Simulation summary

According to HISS, a (100) slab of Ni2CaP4 (Fddd) (6.4 Å thick film) has a calculated band gap of 0.00 eV.